Simulation summary

Within r2SCAN+rVV10, a surface O atom (bonded to 2 Si, and to C of the adsorbate; 1.4 Å below the adsorbate-free surface's top heavy atom) beside intact adsorbed CH2 on α-quartz SiO2(0001) with 9.7 geminal silanols per nm² (coverage 0.70 per nm²) (remark: at best metastable, as a reacted form is lower) is found to have a shortest bond length O-Si of 1.72 Å, a longest bond length O-Si of 1.73 Å and a bond length O-C (to the adsorbate) of 1.58 Å.